First-principles data

At the ωB97X-D3(BJ) level, gaseous SH(NMe2)⁻ (doublet, in loosely held pieces, anion of: (dimethylamido)hydridosulfur) shows a d_min(S–H) of 1.343 angstrom and a r(S-N) of 4.197 angstrom.